r2SCAN meta-GGA run on ZnCd4In2S8 (zinc cadmium indium sulfide) (#119) finished: mass density = 4.485 g/cm^3, average nearest-neighbor distance ⟨d_NN⟩ = 2.433 Å, unit-cell parameter a = 8.056 Å, cell length c = 11.42 Å, mean bond length at the Zn site for 4-fold coordination = 2.371 Å, mean bond length at the Cd site for 4-fold coordination = 2.546 Å